Calculated properties

We ran HSE06 on a NbW2(100) slab [Cmmm] (9.6 Å thick film) (remark: doubtful: it includes the strain energy of another functional's geometry) and found that its surface energy is 3.95 J/m2.
When a Ni2Zr3Ge4(010) slab [C2/m] (4.0 Å thick film) is calculated with HSE06 (remark: doubtful: it includes the strain energy of another functional's geometry), the surface energy is 1.52 J/m2.
We ran r²SCAN on a NbRhAl2(110) slab [P4/mmm] (8.3 Å thick film) and found that its surface energy is 2.05 J/m2.
We ran HSE06 on a BaCaZnBi2(100) slab [Cmc2_1] (4.8 Å thick film) and found that its surface energy is 0.58 J/m2.